DFT results

r²SCAN gives ordered Ga0.25Al0.75P (Pmm2) a V/N of 19.8 Å^3/atom. r²SCAN+rVV10 gives Ba2ZrGeO6 (Amm2) an average electron effective mass of 0.38 m_e.